crystal; symmetry; case; functional; remark; result
Al6 La1; Pm-3m; -; PBEsol+SOC; doubtful: the average over energy may be far from the value at the Fermi level itself, and can even change the other way; density of states within about 0.2 eV of the Fermi level 1.763 states/eV per atom
ReSeTe; P-6m2; -; r2SCAN+rVV10; -; "density of states within about 0.2 eV of the Fermi level 0.659 states/eV per atom; spin polarisation near the Fermi level 38.86 %; largest spin moment on one atom 0.936 μB"
CuPt-ordered Ga2AsSb; R3m; -; PBE+D3; doubtful; density of states within about 0.2 eV of the Fermi level 0.030 states/eV per atom
N2 Sn1 Ti1; R-3m; pressurized to 7.5 GPa; DFT-PBE; -; "density of states within about 0.2 eV of the Fermi level 0.172 states/eV per atom; mean Fermi velocity 2.828 10⁵ m/s"
Ti3MoN4; Cmmm; -; DFT (LDA); -; density of states within about 0.2 eV of the Fermi level 0.431 states/eV per atom
F6 Mg1 Pb1; P4/mmm; pressurized to 1.5 GPa; DFT-PBEsol; -; density of states within about 0.2 eV of the Fermi level 0.319 states/eV per atom
N2 Sn1 Zn1; P-6m2; -; DFT (LDA); doubtful; density of states within about 0.2 eV of the Fermi level 0.265 states/eV per atom
Ag1 Ni2 Rh1; P3m1; -; PW91; -; "density of states within about 0.2 eV of the Fermi level 1.583 states/eV per atom; mean Fermi velocity 2.025 10⁵ m/s"
Mo1 Se10 Sn2 Ti2; -; 2D sheet; DFT (r2SCAN); -; density of states within about 0.2 eV of the Fermi level 0.428 states/eV per atom
PtSi; P63/mmc; at 12 GPa; DFT-PBEsol; -; "density of states within about 0.2 eV of the Fermi level 0.326 states/eV per atom; mean Fermi velocity 9.327 10⁵ m/s; enthalpy relative to the Pnma structure 162.5 meV/atom"
Mn4SeTe3; P-6m2; -; AM05; not the ground state; "density of states within about 0.2 eV of the Fermi level 0.879 states/eV per atom; spin polarisation near the Fermi level -26.13 %; largest spin moment on one atom 3.603 μB"
NbMoTiVSi4; Pmm2; +1.2% biaxial strain in the (010) plane; DFT-PBEsol; -; "density of states within about 0.2 eV of the Fermi level 0.571 states/eV per atom; energy relative to the unstrained cell 2.562 meV/atom; mean in-plane stress, positive in tension 2.322 GPa"
C4 Mo3 Ta1; Pm-3m; lattice fixed to that of TaTi3C4; DFT-PBEsol; -; "density of states within about 0.2 eV of the Fermi level 0.539 states/eV per atom; shear modulus (Hill average) 199.9 GPa; Young's modulus (Hill average) 511.5 GPa; elastic constant C11 805.8 GPa; elastic constant C12 177.6 GPa; elastic constant C44 146.5 GPa"
Ru2 Ta1; Fd-3m; -; DFT (r2SCAN); -; density of states within about 0.2 eV of the Fermi level 1.144 states/eV per atom
Co1 O1 Se1 Zn1; P3m1; lattice fixed to that of CoZnOS; DFT-PBEsol; -; "density of states within about 0.2 eV of the Fermi level 0.620 states/eV per atom; mean Fermi velocity 2.184 10⁵ m/s; spin polarisation near the Fermi level -74.43 %; largest spin moment on one atom 2.283 μB"
Au4 O4 W1; I4/mmm; -; DFT (LDA); -; density of states within about 0.2 eV of the Fermi level 0.441 states/eV per atom
Hf1 Ni1 Si4 Ti2; Pm; -; LAK; -; density of states within about 0.2 eV of the Fermi level 0.462 states/eV per atom
Hg1 Pb1 Se1 Te1; R3m; -; DFT (LDA); -; "density of states within about 0.2 eV of the Fermi level 0.296 states/eV per atom; mean Fermi velocity 6.379 10⁵ m/s"
F2 O1 P2 Sr2 Ti2; I4/mmm; -; BLYP; -; density of states within about 0.2 eV of the Fermi level 0.455 states/eV per atom
Ir3Ni3GeSi2; P-6; -; DFT-PBE; -; density of states within about 0.2 eV of the Fermi level 0.561 states/eV per atom
Pt; Fm-3m; pressurized to 16 GPa; LAK; -; "density of states within about 0.2 eV of the Fermi level 1.694 states/eV per atom; mean Fermi velocity 4.375 10⁵ m/s"
Mo1 S4 V1; P-6m2; (0001) biaxial strain, ε = +1%; PBE+D3(BJ); -; "density of states within about 0.2 eV of the Fermi level 0.296 states/eV per atom; spin polarisation near the Fermi level -44.89 %; largest spin moment on one atom 0.705 μB"
Hg1 P1 Se2; R-3m; -; DFT-PBE; -; "density of states within about 0.2 eV of the Fermi level 0.499 states/eV per atom; mean Fermi velocity 6.702 10⁵ m/s"
Hf4 N5 Sc1; I4/m; -2% [110] uniaxial strain; DFT-PBEsol; -; "density of states within about 0.2 eV of the Fermi level 0.254 states/eV per atom; energy relative to the unstrained cell 6.778 meV/atom; uniaxial stress, positive in tension -9.816 GPa"
Cl1 Ge1 Sb1 Sn1; Amm2; -; DFT (LDA); -; "density of states within about 0.2 eV of the Fermi level 0.460 states/eV per atom; mean Fermi velocity 6.264 10⁵ m/s"
Al2 Bi1 O6 Ru1; R3; pressurized to 5 GPa; vdW-DF-cx; -; "density of states within about 0.2 eV of the Fermi level 0.452 states/eV per atom; spin polarisation near the Fermi level -87.16 %; largest spin moment on one atom 0.694 μB"
Ag2 Au1 Ir1 Lu4; R-3m; -1.2% [0001] uniaxial strain; revPBE; -; "density of states within about 0.2 eV of the Fermi level 0.598 states/eV per atom; energy relative to the unstrained cell 1.064 meV/atom; uniaxial stress, positive in tension -1.647 GPa"
As2 Au1 Co1 Si2; R3m; lattice fixed to that of CoZnSi2As2; DFT-PBEsol; -; density of states within about 0.2 eV of the Fermi level 0.527 states/eV per atom
VHfS2Se2; -; sheet; DFT-PBEsol; -; "density of states within about 0.2 eV of the Fermi level 0.459 states/eV per atom; spin polarisation near the Fermi level 74.31 %; largest spin moment on one atom 1.065 μB"
AgInAu2Sn; P3m1; at 4 GPa; DFT (r2SCAN); -; density of states within about 0.2 eV of the Fermi level 0.296 states/eV per atom
C2 Nb1 Ti1; R-3m; sheared by +5.4% between the [1-100] and [11-20] axes; DFT (r2SCAN); -; "density of states within about 0.2 eV of the Fermi level 0.305 states/eV per atom; mean Fermi velocity 6.391 10⁵ m/s; energy relative to the unstrained cell 21.13 meV/atom; shear stress 11.54 GPa"
Ba2 Nb1 O6 Sn1; P4/mmm; -; revTPSS; doubtful; density of states within about 0.2 eV of the Fermi level 0.127 states/eV per atom